crystal	space group	case	functional	result
Co2PtFe8	C2/m	-	MACE-MPA-0 (machine-learned potential)	formation energy from the elements -0.04 eV atom⁻¹
CdGeO3	R-3c	at 10 GPa	LDA	hole effective mass m_h* harmonically averaged over directions 1.853 m0
U2Nb	P6/mmm	-	LDA+SOC	cell volume per atom 18.2 Å3/atom
C2H4N2S2	P21/c	at 4 GPa	GW (G0W0@r2SCAN)	computed E_gap 3.77 eV